Computed values

Interstitial Co in PbZrO3 (Pbam) was studied in DFT (r2SCAN), where its nearest-neighbour distance dNN of Co (neighbour: O), charge -3 equals 1.94 Å.